## Cs$_4$Mo$_2$O$_7$(O$_2$) in P1
r²SCAN+U results
low-frequency dielectric constant: 7.6